Relaxed structures from a DFT study of these cases:
- B on Si's site with added H near the interface of SiO2 on Si0.75Ge0.25(001) strained to Si
- B on Si's site near the interface of SiO2 on Si0.75Ge0.25(001) strained to Si

They can include metastable forms and reference structures, such as a clean host or a free molecule. Learned potentials proposed many of the starting structures, and made any amorphous part.

A periodic cell (BGe20H7O69Si112, charge -2), relaxed in r2SCAN:
209
Lattice="10.8886 0 0 0 10.8886 0 0.5327 0.1803 30.2467" pbc="T T T"
O 2.826 8.205 0.136
O 8.337 2.714 0.239
Si 1.676 7.114 0.624
Si 1.312 1.296 0.737
Si 4.42 4.119 0.659
Si 3.944 9.319 0.654
Si 7.264 1.577 0.787
Si 7.475 7.392 0.79
Si 9.159 9.111 0.767
Si 9.447 3.774 0.864
Si 2.826 5.417 1.859
Si 2.839 0.037 1.99
Si 8.332 5.521 1.982
Si 0.102 8.208 1.989
Si 5.588 8.21 1.955
Si 5.692 2.776 2.073
Si 8.298 10.848 2.109
Si 0.049 2.598 2.193
Si 4.219 1.412 3.34
Si 1.514 4.062 3.324
Si 4.208 6.789 3.271
Si 7.014 4.154 3.416
Si 9.701 6.808 3.391
Si 6.863 9.547 3.422
Si 1.483 9.552 3.364
Si 9.608 1.28 3.539
Si 2.877 2.757 4.717
Si 2.876 8.167 4.661
Si 8.298 8.183 4.707
Si 8.308 2.758 4.788
Ge 0.132 5.391 4.764
Ge 5.532 5.446 4.755
Ge 5.503 10.899 4.797
Ge 0.119 10.814 4.853
Ge 1.535 6.825 6.133
Ge 1.52 1.394 6.169
Ge 6.931 1.406 6.186
Si 9.658 4.04 6.2
Si 4.187 4.071 6.167
Ge 6.948 6.845 6.166
Si 4.151 9.487 6.158
Si 9.603 9.46 6.196
Si 5.534 2.747 7.549
Si 2.851 5.426 7.537
Si 8.296 5.41 7.523
Si 10.995 8.141 7.533
Si 5.52 8.181 7.545
Si 2.837 10.851 7.539
Si 8.279 10.854 7.538
Si 10.994 2.704 7.58
Si 9.62 1.317 8.926
Si 4.173 1.37 8.87
Si 1.502 4.056 8.902
Si 6.946 4.065 8.894
Si 4.154 6.83 8.912
Si 9.637 6.781 8.878
Si 1.474 9.492 8.898
Si 6.914 9.514 8.898
Si 8.305 8.159 10.215
Si 2.866 2.72 10.266
Si 8.274 2.704 10.266
Ge 5.539 5.411 10.263
Ge 10.999 5.406 10.273
Si 2.807 8.175 10.305
Ge 10.97 10.8 10.321
Ge 5.503 10.88 10.261
Si 9.658 4.008 11.65
Ge 1.516 1.354 11.678
Ge 6.877 1.384 11.701
Si 4.2 4.046 11.689
Ge 1.451 6.801 11.748
Ge 6.934 6.84 11.654
Si 9.6 9.4 11.712
Si 4.145 9.546 11.688
Si 8.133 5.232 12.899
Si 11.03 2.72 13.046
Si 5.547 8.236 13.003
Si 8.215 10.79 12.973
Si 5.489 2.739 13.146
Si 2.9 5.411 13.054
Si 2.828 10.867 13.122
Si 10.825 8.005 13.182
H 9.029 6.158 13.985
Si 9.595 1.27 14.228
Si 1.396 9.411 14.323
Si 1.508 4.102 14.408
Si 4.255 6.874 14.358
Si 6.935 9.467 14.434
Si 6.914 4.076 14.508
Si 4.147 1.381 14.553
B 9.801 6.983 14.663
Si 10.897 10.763 15.586
Si 8.378 2.643 15.683
Ge 11.012 5.573 15.709
Si 8.443 8.14 15.71
Si 2.811 8.159 15.699
Ge 5.771 5.744 15.831
Si 2.996 2.983 15.92
Ge 5.597 10.886 15.878
O 1.038 0.938 16.298
Si 10.066 3.728 16.895
Si 7.301 1.148 17.131
Si 4.198 4.601 17.057
Si 1.796 6.569 17.09
Si 3.988 9.589 17.091
Si 9.419 9.74 17.068
Si 0.772 2.091 17.404
O 2.299 2.659 17.443
Ge 7.024 7.187 17.435
O 3.006 5.591 17.629
O 8.35 10.872 17.638
H 3.074 10.509 17.827
O 5.005 3.969 18.333
H 9.614 4.04 18.264
O 6.803 2.001 18.445
O 1.112 7.207 18.436
O 9.992 8.968 18.416
Si 5.411 8.553 18.576
O 11.131 1.321 18.738
Si 6.314 3.404 19.083
O 7.539 4.473 19.156
O 9.602 6.414 19.212
Si 10.637 7.672 19.151
Si 8.011 6.031 19.357
O 5.975 9.855 19.449
O 4.847 7.516 19.744
Si 10.885 1.287 20.322
O 5.834 3.12 20.592
O 11.05 8.15 20.649
O 9.303 1.225 20.723
O 0.65 2.628 20.916
Si 5.643 10.42 20.929
O 0.67 10.81 20.905
O 4.639 0.796 20.991
O 7.749 6.331 20.959
O 3.246 2.976 21.242
Si 4.6 7.672 21.338
Si 4.71 2.351 21.445
O 1.591 4.988 21.624
Si 10.921 9.471 21.566
O 7.02 10.926 21.589
O 3.069 7.267 21.673
Si 8.581 0.278 21.834
Si 1.774 3.368 21.794
O 4.934 9.209 21.754
O 9.338 9.736 21.825
O 5.538 6.695 22.215
Si 7.036 6.121 22.398
Si 2.34 6.103 22.525
O 6.995 4.561 22.862
O 5.209 2.534 22.981
O 0.773 9.226 22.977
O 8.747 0.965 23.281
O 1.519 2.86 23.305
O 3.466 5.275 23.344
O 1.348 6.754 23.614
O 7.739 6.968 23.593
Si 6.202 3.508 23.817
H 1.966 3.28 24.047
Si 0.674 8.121 24.149
O 10.034 7.796 24.483
Si 8.098 1.22 24.732
O 7.205 2.57 24.666
O 5.333 4.369 24.878
Si 3.919 5.141 24.88
Si 8.605 7.242 24.934
O 7.196 10.816 25.158
O 2.744 4.239 25.548
O 4.06 6.596 25.549
O 1.397 8.674 25.464
O 9.331 1.467 25.746
O 8.767 5.842 25.745
O 7.96 8.381 25.898
O 5.445 8.847 25.961
H 2.859 10.63 26.103
Si 6.891 9.574 26.169
O 0.768 2.714 26.392
Si 4.546 7.678 26.659
Si 2.153 9.47 26.655
Si 10.164 2.259 26.879
Si 2.042 3.593 26.86
O 9.363 3.635 27.209
Si 8.988 5.218 27.23
O 3.24 8.414 27.274
O 3.135 2.643 27.568
O 5.306 4.169 27.646
O 1.075 9.982 27.744
O 6.935 10.202 27.663
O 1.633 4.805 27.83
O 5.396 6.847 27.764
O 10.2 6.052 27.932
O 5.378 1.458 27.969
O 7.607 5.396 28.037
O 10.353 1.21 28.099
Si 4.585 2.838 28.258
Si 6.028 5.462 28.342
Si 6.16 0.251 28.745
Si 0.587 5.553 28.818
Si 11.04 10.794 28.806
O 9.943 9.779 29.427
O 1.394 6.755 29.525
O 5.106 10.21 29.545
H 7.712 7.33 29.603
O 7.226 0.967 29.709
O 4.441 3.137 29.837
O 10.911 4.471 29.859
O 5.778 5.373 29.939
H 2.372 2.457 30.029
O 1.029 0.382 30.061

A periodic cell (BGe20H7O69Si112), relaxed in HSE06:
209
Lattice="10.8886 0 0 0 10.8886 0 0.5327 0.1803 30.2467" pbc="T T T"
O 2.833 8.188 0.179
O 8.334 2.71 0.279
Si 4.426 4.124 0.646
Si 1.677 7.092 0.618
Si 1.299 1.269 0.722
Si 3.95 9.311 0.653
Si 7.259 1.563 0.781
Si 7.479 7.375 0.79
Si 9.166 9.105 0.768
Si 9.453 3.774 0.862
Si 2.839 5.416 1.864
Si 2.832 0.024 1.99
Si 8.339 5.52 1.995
Si 0.113 8.194 1.984
Si 5.6 8.198 1.958
Si 5.692 2.766 2.065
Si 8.304 10.847 2.109
Si 0.065 2.598 2.187
Si 4.224 1.397 3.333
Si 1.523 4.062 3.323
Si 4.223 6.774 3.274
Si 7.013 4.144 3.41
Si 9.719 6.8 3.396
Si 1.484 9.54 3.361
Si 6.869 9.545 3.418
Si 9.628 1.273 3.529
Si 2.892 2.754 4.718
Si 2.888 8.165 4.664
Si 8.312 8.184 4.719
Si 8.328 2.751 4.786
Ge 0.164 5.398 4.77
Ge 5.55 5.442 4.753
Ge 0.136 10.812 4.849
Ge 5.522 10.906 4.796
Ge 1.559 6.824 6.14
Si 4.168 9.493 6.147
Ge 1.533 1.388 6.155
Ge 6.948 1.405 6.18
Si 9.681 4.046 6.187
Si 4.207 4.072 6.161
Ge 6.96 6.835 6.154
Si 9.621 9.471 6.2
Si 5.565 2.754 7.55
Si 8.324 5.422 7.52
Si 11.016 8.142 7.529
Si 5.554 8.188 7.535
Si 2.857 10.863 7.533
Si 0.14 2.71 7.569
Si 2.896 5.438 7.551
Si 8.308 10.883 7.553
Si 4.198 1.376 8.861
Si 9.654 1.354 8.935
Si 1.532 4.061 8.888
Si 6.971 4.077 8.894
Si 4.226 6.822 8.927
Si 9.666 6.784 8.88
Si 1.487 9.501 8.881
Si 6.929 9.531 8.892
Si 8.306 8.158 10.21
Si 2.899 2.732 10.259
Si 8.318 2.75 10.294
Ge 5.618 5.438 10.301
Ge 11.024 5.396 10.263
Si 2.846 8.187 10.273
Ge 11.002 10.821 10.31
Ge 5.534 10.908 10.261
Ge 1.549 1.354 11.657
Ge 6.904 1.414 11.691
Si 4.245 4.06 11.672
Si 9.671 4.074 11.704
Ge 1.507 6.79 11.689
Ge 7.042 6.816 11.718
Si 9.617 9.409 11.671
Si 4.164 9.56 11.659
Si 11.056 2.708 13.015
Si 2.931 5.415 13.038
Si 5.551 8.213 12.95
Si 8.249 10.814 12.956
Si 5.564 2.798 13.148
Si 10.858 7.974 13.089
Si 2.85 10.879 13.117
Si 8.488 5.517 13.155
Si 9.608 1.297 14.222
B 9.834 6.62 14.252
Si 4.26 6.893 14.342
Si 1.384 9.402 14.285
Si 1.563 4.05 14.366
Si 6.826 9.564 14.355
Si 4.18 1.423 14.532
Si 7.031 4.178 14.455
H 9.044 7.333 15.129
Ge 11.026 5.5 15.591
Si 10.893 10.765 15.554
Si 8.382 2.674 15.659
Si 2.804 8.177 15.666
Ge 5.76 5.734 15.799
Si 3.01 2.965 15.916
Si 8.073 8.363 15.905
Ge 5.576 10.936 15.892
O 1.033 0.898 16.309
Si 10.094 3.707 16.86
Si 4.176 4.608 17.035
Si 1.755 6.573 17.007
Si 7.3 1.208 17.118
Si 3.941 9.63 17.07
Si 9.417 9.816 17.091
Si 0.779 2.063 17.408
O 2.307 2.626 17.416
O 2.959 5.594 17.543
Ge 6.851 7.155 17.529
O 8.377 10.967 17.643
H 3.01 10.566 17.753
H 9.64 4.121 18.2
O 4.991 4.043 18.329
O 1.044 7.191 18.338
O 6.763 2.062 18.397
O 9.982 8.985 18.378
Si 5.276 8.582 18.626
O 11.134 1.325 18.747
Si 6.284 3.445 19.08
O 7.527 4.496 19.143
Si 10.62 7.686 19.118
O 9.555 6.455 19.18
Si 7.99 6.041 19.39
O 5.902 9.862 19.458
O 4.703 7.562 19.779
Si 10.89 1.292 20.338
O 5.805 3.135 20.574
O 11.068 8.171 20.591
O 9.31 1.224 20.734
O 0.648 2.641 20.912
O 0.678 10.814 20.907
O 4.633 0.812 21.003
O 7.735 6.339 20.974
Si 5.622 10.43 20.954
O 3.233 2.99 21.244
Si 4.693 2.367 21.448
Si 4.547 7.7 21.391
Si 10.929 9.467 21.547
O 7.027 10.911 21.557
O 1.578 4.994 21.657
Si 8.584 0.261 21.827
Si 1.764 3.374 21.806
O 3.031 7.292 21.755
O 4.917 9.23 21.79
O 9.345 9.724 21.788
O 5.526 6.716 22.205
Si 7.014 6.135 22.416
Si 2.315 6.101 22.576
O 6.968 4.577 22.867
O 5.204 2.546 22.972
O 0.766 9.19 22.952
O 8.735 0.919 23.285
O 1.509 2.843 23.305
O 3.455 5.275 23.369
O 7.725 6.973 23.604
O 1.318 6.735 23.667
Si 6.194 3.508 23.817
H 1.951 3.253 24.053
Si 0.655 8.123 24.156
O 10.014 7.82 24.492
O 7.206 2.563 24.64
Si 8.086 1.209 24.726
O 5.323 4.347 24.892
Si 3.914 5.123 24.898
Si 8.593 7.252 24.941
O 7.175 10.82 25.173
O 1.376 8.71 25.456
O 2.738 4.218 25.559
O 4.062 6.572 25.574
O 9.315 1.466 25.741
O 8.767 5.854 25.754
O 7.94 8.384 25.905
O 5.429 8.841 25.977
H 2.854 10.642 26.132
Si 6.871 9.572 26.169
O 0.759 2.695 26.407
Si 4.531 7.67 26.667
Si 2.142 9.472 26.655
Si 10.149 2.25 26.872
Si 2.031 3.577 26.862
O 9.359 3.632 27.211
Si 8.981 5.213 27.226
O 3.219 8.403 27.269
O 3.123 2.641 27.589
O 5.302 4.164 27.664
O 6.915 10.198 27.668
O 1.619 4.789 27.833
O 5.379 6.846 27.785
O 1.07 9.969 27.762
O 5.367 1.462 28.001
O 7.601 5.395 28.038
O 10.186 6.04 27.953
O 10.329 1.193 28.094
Si 4.573 2.841 28.267
Si 6.024 5.463 28.337
Si 6.154 0.248 28.744
Si 0.582 5.539 28.811
Si 11.02 10.783 28.796
O 9.931 9.761 29.437
O 1.395 6.731 29.536
H 7.738 7.31 29.603
O 5.113 10.21 29.567
O 7.224 0.95 29.72
O 4.42 3.15 29.848
O 10.917 4.47 29.875
O 5.789 5.372 29.944
H 2.397 2.405 30.018
O 0.981 0.372 30.077

A periodic cell (BGe20H7O69Si112), relaxed in HSE06:
209
Lattice="10.8886 0 0 0 10.8886 0 0.5327 0.1803 30.2467" pbc="T T T"
O 2.82 8.193 0.185
O 8.322 2.715 0.281
Si 4.411 4.123 0.645
Si 1.665 7.096 0.619
Si 1.289 1.274 0.725
Si 3.942 9.315 0.654
Si 7.249 1.565 0.781
Si 7.464 7.382 0.793
Si 9.155 9.111 0.769
Si 9.441 3.781 0.861
Si 2.824 5.418 1.866
Si 2.822 0.03 1.992
Si 8.324 5.526 1.997
Si 0.099 8.198 1.986
Si 5.586 8.203 1.965
Si 5.678 2.768 2.065
Si 8.291 10.852 2.112
Si 0.05 2.603 2.188
Si 4.208 1.405 3.339
Si 1.505 4.069 3.328
Si 4.205 6.779 3.278
Si 6.995 4.15 3.411
Si 9.698 6.811 3.401
Si 1.469 9.548 3.362
Si 6.853 9.554 3.424
Si 9.611 1.281 3.532
Si 2.873 2.763 4.725
Si 2.869 8.171 4.67
Si 8.291 8.194 4.729
Si 8.309 2.76 4.79
Ge 0.143 5.407 4.773
Ge 5.531 5.448 4.759
Ge 5.504 10.914 4.802
Ge 0.119 10.82 4.853
Ge 1.535 6.833 6.146
Ge 1.511 1.398 6.163
Ge 6.927 1.415 6.186
Si 4.186 4.082 6.17
Si 9.657 4.06 6.192
Ge 6.933 6.846 6.163
Si 4.146 9.503 6.152
Si 9.601 9.486 6.209
Si 8.299 5.435 7.528
Si 5.524 8.198 7.547
Si 10.993 8.154 7.537
Si 2.835 10.873 7.54
Si 11.004 2.724 7.573
Si 5.544 2.763 7.558
Si 2.868 5.449 7.558
Si 8.285 10.899 7.565
Si 4.178 1.384 8.871
Si 9.624 1.384 8.947
Si 1.507 4.07 8.899
Si 6.945 4.091 8.904
Si 4.186 6.838 8.941
Si 9.641 6.796 8.889
Si 1.464 9.513 8.89
Si 6.905 9.54 8.899
Si 8.28 8.168 10.221
Si 2.876 2.738 10.268
Si 8.293 2.782 10.32
Ge 5.58 5.449 10.302
Ge 10.998 5.406 10.272
Si 2.806 8.199 10.301
Ge 10.975 10.842 10.304
Ge 5.513 10.916 10.273
Ge 1.52 1.362 11.664
Ge 6.875 1.435 11.701
Si 4.209 4.076 11.683
Si 9.631 4.129 11.739
Ge 1.435 6.818 11.719
Ge 6.987 6.834 11.718
Si 9.579 9.454 11.664
Si 4.14 9.572 11.675
Si 11.008 2.711 13.008
Si 2.905 5.459 13.04
Si 5.538 8.245 12.978
Si 8.203 10.827 12.97
Si 10.771 8.017 13.108
Si 2.823 10.883 13.13
Si 5.533 2.809 13.159
Si 8.425 5.578 13.192
Si 9.606 1.279 14.23
Si 1.586 4.007 14.324
B 9.459 6.963 14.321
Si 1.362 9.389 14.29
Si 4.266 6.885 14.362
Si 6.874 9.517 14.406
Si 4.175 1.409 14.541
Si 7.003 4.181 14.47
H 10.223 6.343 15.217
Si 8.344 8.143 15.624
Si 10.895 10.743 15.566
Si 8.338 2.629 15.653
Si 2.799 8.163 15.676
Ge 5.781 5.749 15.83
Si 3.026 2.966 15.926
Ge 0.368 5.212 15.919
Ge 5.564 10.898 15.879
O 1.073 0.856 16.309
Si 10.015 3.534 16.992
Si 9.398 9.696 16.997
Si 7.289 1.126 17.116
Si 4.229 4.592 17.06
Si 1.88 6.595 17.146
Si 3.963 9.591 17.088
Si 0.807 1.976 17.439
O 2.29 2.64 17.413
Ge 7.004 7.198 17.431
O 8.342 10.836 17.56
O 3.071 5.606 17.663
H 3.039 10.503 17.815
O 5.037 3.919 18.298
H 9.624 3.954 18.345
O 9.971 8.91 18.323
O 6.85 1.991 18.43
O 1.113 7.211 18.429
Si 5.388 8.559 18.58
O 11.215 1.224 18.781
Si 6.34 3.384 19.077
O 7.546 4.473 19.113
Si 10.623 7.668 19.133
O 9.609 6.394 19.178
Si 8.018 6.022 19.351
O 5.945 9.868 19.424
O 4.827 7.526 19.737
Si 10.929 1.261 20.366
O 5.855 3.107 20.575
O 11.026 8.175 20.61
O 9.341 1.21 20.73
O 0.683 2.628 20.899
O 7.761 6.309 20.944
Si 5.645 10.423 20.92
O 4.649 0.8 20.986
O 0.702 10.799 20.975
O 3.27 2.986 21.227
Si 4.603 7.676 21.341
Si 4.725 2.352 21.441
O 7.04 10.916 21.54
O 1.61 4.982 21.638
Si 10.922 9.456 21.587
O 3.081 7.259 21.684
O 4.942 9.212 21.741
Si 8.591 0.27 21.83
Si 1.8 3.364 21.792
O 9.344 9.729 21.831
O 5.565 6.708 22.193
Si 7.05 6.118 22.393
Si 2.36 6.094 22.541
O 6.989 4.565 22.865
O 5.226 2.534 22.969
O 0.765 9.169 22.984
O 8.73 0.952 23.277
O 1.547 2.831 23.29
O 3.492 5.271 23.35
O 1.374 6.73 23.64
O 7.768 6.959 23.578
Si 6.207 3.505 23.818
H 1.975 3.251 24.04
Si 0.683 8.086 24.173
O 10.054 7.747 24.521
Si 8.092 1.215 24.728
O 7.21 2.567 24.661
O 5.332 4.343 24.89
Si 3.927 5.125 24.887
Si 8.605 7.228 24.937
O 7.189 10.819 25.168
O 2.741 4.231 25.548
O 1.399 8.67 25.476
O 4.071 6.573 25.568
O 9.328 1.46 25.738
O 8.733 5.833 25.762
O 7.959 8.383 25.881
O 5.446 8.832 25.967
H 2.85 10.631 26.133
Si 6.886 9.567 26.16
O 0.765 2.702 26.396
Si 4.549 7.664 26.662
Si 2.154 9.456 26.666
Si 10.16 2.246 26.869
Si 2.037 3.584 26.852
O 9.363 3.621 27.216
Si 8.978 5.2 27.231
O 3.246 8.401 27.28
O 3.129 2.643 27.574
O 5.313 4.157 27.666
O 6.919 10.193 27.662
O 1.624 4.786 27.835
O 5.4 6.838 27.775
O 1.079 9.95 27.773
O 10.19 6.034 27.937
O 5.364 1.454 28.002
O 10.348 1.186 28.086
O 7.611 5.378 28.067
Si 4.574 2.837 28.263
Si 6.03 5.455 28.343
Si 6.155 0.241 28.74
Si 0.58 5.538 28.807
Si 11.026 10.775 28.797
O 9.928 9.764 29.438
O 1.388 6.732 29.535
H 7.718 7.32 29.607
O 5.115 10.203 29.567
O 7.223 0.947 29.718
O 4.411 3.149 29.844
O 10.905 4.475 29.873
O 5.775 5.374 29.947
H 2.381 2.412 30.018
O 0.981 0.367 30.082

A periodic cell (BGe20H7O69Si112, charge -1, net moment 1 μB), relaxed in HSE06:
209
Lattice="10.8886 0 0 0 10.8886 0 0.5327 0.1803 30.2467" pbc="T T T"
O 2.81 8.197 0.183
O 8.313 2.717 0.28
Si 1.655 7.099 0.623
Si 1.281 1.28 0.732
Si 4.399 4.123 0.654
Si 3.933 9.317 0.658
Si 7.24 1.568 0.786
Si 7.452 7.389 0.796
Si 9.147 9.115 0.773
Si 9.43 3.785 0.865
Si 2.812 5.422 1.873
Si 2.814 0.035 1.995
Si 8.312 5.531 1.999
Si 0.089 8.203 1.99
Si 5.575 8.208 1.972
Si 5.669 2.772 2.072
Si 8.282 10.856 2.118
Si 0.038 2.607 2.194
Si 4.197 1.411 3.345
Si 1.491 4.075 3.335
Si 4.193 6.785 3.286
Si 6.984 4.157 3.417
Si 9.684 6.819 3.404
Si 1.458 9.554 3.367
Si 6.841 9.561 3.43
Si 9.599 1.288 3.54
Si 2.861 2.769 4.733
Si 2.855 8.178 4.677
Si 8.278 8.202 4.738
Ge 5.492 0.033 4.809
Si 8.297 2.767 4.798
Ge 0.127 5.418 4.776
Ge 5.52 5.454 4.767
Ge 0.109 10.827 4.861
Ge 1.5 1.406 6.173
Ge 6.912 1.425 6.195
Si 4.173 4.09 6.18
Si 9.643 4.074 6.198
Ge 1.516 6.842 6.152
Ge 6.92 6.855 6.174
Si 4.133 9.512 6.159
Si 9.588 9.496 6.218
Si 8.285 5.445 7.541
Si 10.978 8.164 7.549
Si 10.993 2.742 7.577
Si 5.531 2.771 7.571
Si 2.848 5.456 7.563
Si 5.507 8.208 7.556
Si 2.825 10.881 7.553
Si 8.273 10.911 7.574
Si 4.167 1.392 8.888
Si 9.609 1.41 8.947
Si 1.497 4.076 8.914
Si 6.927 4.104 8.919
Si 4.156 6.85 8.942
Si 9.629 6.805 8.903
Si 1.449 9.526 8.902
Si 6.89 9.551 8.906
Si 8.261 8.18 10.229
Si 2.865 2.744 10.291
Si 8.285 2.801 10.335
Ge 10.99 5.414 10.286
Ge 5.541 5.459 10.3
Si 2.783 8.206 10.318
Ge 5.505 10.924 10.29
Ge 10.962 10.875 10.3
Si 9.573 9.484 11.648
Ge 1.506 1.374 11.691
Ge 6.873 1.446 11.716
Si 4.195 4.084 11.709
Ge 1.415 6.826 11.746
Ge 6.949 6.838 11.706
Si 4.124 9.58 11.688
Si 9.62 4.147 11.762
Si 11.012 2.741 13.041
Si 5.522 8.253 12.988
Si 8.203 10.839 12.982
Si 2.878 5.449 13.075
Si 10.723 8.044 13.089
Si 5.537 2.819 13.178
Si 8.397 5.622 13.173
Si 2.813 10.885 13.154
Si 9.615 1.285 14.246
B 9.396 7.026 14.266
Si 1.355 9.358 14.29
Si 1.578 4.015 14.403
Si 4.257 6.884 14.372
Si 6.851 9.539 14.415
Si 7.036 4.182 14.475
Si 4.173 1.423 14.561
H 10.148 6.369 15.049
Si 8.328 8.162 15.581
Si 10.903 10.724 15.562
Si 8.377 2.637 15.692
Si 2.769 8.118 15.703
Ge 5.79 5.737 15.822
Si 3.034 2.967 15.948
Ge 5.552 10.908 15.891
Ge 0.356 5.205 15.993
O 1.114 0.79 16.316
Si 9.398 9.674 16.98
Si 7.308 1.112 17.12
Si 10.087 3.473 17.051
Si 4.254 4.587 17.078
Si 3.956 9.567 17.081
Si 1.898 6.509 17.189
O 2.342 2.563 17.434
Ge 7.021 7.194 17.413
Si 0.853 1.905 17.455
O 8.35 10.812 17.57
O 3.169 5.634 17.746
H 3.05 10.462 17.851
O 5.081 3.882 18.289
O 9.993 8.879 18.3
H 9.674 3.825 18.423
O 6.889 1.958 18.46
O 1.155 7.184 18.474
Si 5.396 8.537 18.564
O 0.428 1.133 18.814
Si 6.378 3.362 19.076
O 7.577 4.458 19.12
Si 10.648 7.648 19.123
O 9.629 6.378 19.19
Si 8.037 6.014 19.334
O 5.949 9.85 19.418
O 4.838 7.518 19.745
Si 10.969 1.226 20.376
O 5.882 3.102 20.581
O 11.023 8.171 20.612
O 9.373 1.179 20.72
O 0.697 2.607 20.911
O 7.766 6.303 20.936
Si 5.658 10.412 20.906
O 4.668 0.794 20.988
O 0.726 10.784 21.046
O 3.291 2.98 21.226
Si 4.616 7.674 21.34
Si 4.748 2.346 21.433
O 7.056 10.904 21.527
O 1.628 4.969 21.641
Si 10.927 9.432 21.606
O 3.093 7.258 21.703
O 4.955 9.21 21.746
Si 8.606 0.257 21.819
Si 1.819 3.35 21.787
O 9.35 9.713 21.86
O 5.574 6.708 22.204
Si 7.061 6.117 22.382
Si 2.377 6.081 22.542
O 7 4.567 22.871
O 5.238 2.531 22.969
O 0.761 9.126 23.007
O 8.73 0.956 23.264
O 1.575 2.825 23.293
O 3.51 5.257 23.352
O 7.781 6.956 23.574
O 1.392 6.696 23.658
Si 6.217 3.503 23.815
H 2.009 3.255 24.033
Si 0.692 8.046 24.191
O 10.069 7.697 24.558
Si 8.101 1.213 24.716
O 7.219 2.566 24.664
O 5.343 4.335 24.897
Si 3.941 5.12 24.889
Si 8.601 7.212 24.941
O 7.2 10.817 25.166
O 1.406 8.637 25.494
O 2.752 4.235 25.558
O 4.085 6.569 25.569
O 9.339 1.455 25.726
O 8.696 5.817 25.774
O 7.964 8.381 25.878
O 5.453 8.832 25.968
H 2.848 10.613 26.132
Si 6.894 9.567 26.159
O 0.767 2.706 26.396
Si 4.561 7.66 26.664
Si 2.158 9.437 26.675
Si 10.164 2.239 26.862
Si 2.04 3.586 26.855
O 9.36 3.609 27.216
Si 8.97 5.187 27.238
O 3.26 8.393 27.29
O 3.127 2.64 27.577
O 5.312 4.153 27.672
O 6.921 10.194 27.661
O 1.624 4.784 27.842
O 5.417 6.833 27.773
O 1.085 9.938 27.781
O 10.189 6.026 27.927
O 5.359 1.45 28.004
O 10.354 1.176 28.075
O 7.615 5.358 28.093
Si 4.571 2.834 28.269
Si 6.032 5.449 28.353
Si 6.153 0.238 28.743
Si 0.575 5.537 28.809
Si 11.028 10.77 28.799
O 9.925 9.765 29.439
O 1.378 6.734 29.535
H 7.703 7.333 29.609
O 5.112 10.198 29.565
O 7.218 0.948 29.719
O 4.405 3.147 29.848
O 10.893 4.477 29.872
H 2.369 2.421 30.025
O 5.761 5.375 29.953
O 0.981 0.372 30.079
